Simulation summary

compound	space group	system	method	remark	surface energy [J/m²]
AlPd₂Sr	Pmmn	(010) facet, film thickness 10.3 Å	hybrid DFT (HSE06)	doubtful: it includes the strain energy of another functional's geometry	1.04